Calculations on the 6-cation-layer unsupported (101) slab of anatase TiO2 (space group I41/amd) (adsorbate-free) with HSE06 on r2SCAN+rVV10 geometries (remark: not checked against measurements) yield a γ_surf (mean of both faces) of 0.60 J/m² and an absolute difference in E_vac between the top and bottom surfaces of 0.02 eV.
Calculations on a free-standing (110) slab of monoclinic (P21/c) ZrO2 with 8 cation layers (3 H2O adsorbed on each surface per 39 Å² cell) with r2SCAN on r2SCAN+rVV10 geometries (remark: the same calculation in r2SCAN+rVV10 missed its lab check) yield a γ_surf (mean of both faces, relative to the crystal and free H2O at 0 K) of -0.31 J/m² and a total-energy change on adsorption per H2O added to the pristine slab (negative if stabilizing) of -1.444 eV.
With PBEsol on r2SCAN+rVV10 geometries, we obtain for a free-standing (-111) film of 5 cation layers cut from monoclinic (P21/c) HfO2 (with 3 H2O taken up on each face per 44 Å² cell) (remark: the same calculation in r2SCAN+rVV10 missed its lab check) a γ_surf (mean of both faces, relative to the crystal and free H2O at 0 K) of -0.20 J/m² and a total-energy change on adsorption per H2O added to the pristine slab (negative if stabilizing) of -1.251 eV.
With optB88-vdW//rev-vdW-DF2, we obtain for the (301) facet of Pt2Si (I4/mmm, no. 139) (outer planes as cut: Pt/Pt/Si/Pt at depths of 0.0/0.6/1.0/1.3 Å, axes: 4.0 × 4.0 × 6.0 Å) (remark: not checked against measurements) a γ_surf (at mid-range chemical potentials) of 1.99 J/m².
With r2SCAN on r2SCAN+rVV10 geometries, we obtain for an isolated slab of 12 cation layers cleaved from bulk α-Al2O3 (corundum, R-3c) along the (10-10) plane (indexed with a = 4.8 Å, b = 4.8 Å, c = 13.0 Å, coverage of 9 H2O per 62 Å² on each surface) (remark: the same calculation in r2SCAN+rVV10 missed its lab check) a γ_surf (mean of both faces, relative to the crystal and free H2O at 0 K) of -0.78 J/m² and a total-energy change on adsorption per H2O added to the pristine slab (negative if stabilizing) of -1.356 eV.
Calculations on a free-standing (110) film of 8 cation layers cut from cubic (fluorite, Fm-3m) CeO2 (in-plane lattice relaxed, with areas as cut, bare) with r2SCAN on r2SCAN+rVV10 geometries (remark: not checked against measurements) yield a γ_surf (mean of both faces) of 1.18 J/m², an energy relative to the bulk cubic (fluorite, Fm-3m) phase of 383.9 meV per cation and an absolute difference in E_vac between the top and bottom surfaces of 0.00 eV.
With HSE06 on r2SCAN+rVV10 geometries, we obtain for a freestanding (001)-oriented Hf0.5Zr0.5O2 thin film 6 cation layers thick, cut from the ferroelectric orthorhombic Pca2_1 phase (polarization along the c axis, alternating Hf/Zr layers, per 26 Å² surface cell: 2 adsorbed H2O per side, 1 H⁺ moved from the positive to the negative side) (remark: not checked against measurements) a γ_surf (mean of both faces, relative to the crystal and free H2O at 0 K) of -0.11 J/m², an energy measured from the monoclinic (P21/c) bulk and a reservoir of free H2O at 0 K of 37.8 meV per cation and an E(parent bulk) − E(monoclinic P21/c bulk) of 67.1 meV per cation.
Calculations on the (7 7 -1) face of Cu (Fm-3m, no. 225) (off-cut from (110), not reconstructed) with GGA-PBEsol (remark: not checked against measurements) yield a γ_surf of 1.88 J/m².